Calculated properties

At the SevenNet-l3i5 (machine-learned potential) level, Co$_{3}$Ni$_{5}$Si$_{8}$ in No. 6 (+2% axial strain in the [001] direction) shows a volume of 12.1 Å3/atom.